- Cu$_{2}$LaSi$_{2}$ (Fmmm, No. 69): DFT-HSE06 bulk modulus B 108 GPa
- AgCuSc$_{2}$Ba$_{2}$Se$_{6}$ (Pm, No. 6): DFT-HSE06 calculated band gap 1.41 eV